DFT results

LDA gives a neutral Se$_{i}$ center in Ga3 In4 Se1 Te6 (#2) (28-atom cell, from the pure elements) (remark: doubtful: it includes the strain energy of another functional's geometry) a formation energy of 0.9 eV.
PET-OMat-S+D3(BJ) (machine-learned potential) gives rubidium germyl (#11) an enthalpy of formation of -0.2 eV/atom.